Computed values

According to r²SCAN, rhombohedral Pb2ZrHfO6 [R3m, No. 160] has a reciprocal of the direction-averaged inverse hole effective mass of 0.850 m0.
According to r2SCAN+rVV10, rhombohedral Mg4Sn2SiGeO12 [R3, No. 146] (remark: doubtful) has a reciprocal of the direction-averaged inverse hole effective mass of 2.341 m0.
At the GGA-PBEsol level, tetragonal Pb3TiO5 [I4/mcm, No. 140] shows a reciprocal of the direction-averaged inverse hole effective mass of 0.524 m0.
At the GGA-PBE level, CsKH6GeO6 [R3] (remark: doubtful) shows a reciprocal of the direction-averaged inverse hole effective mass of 4.540 m0.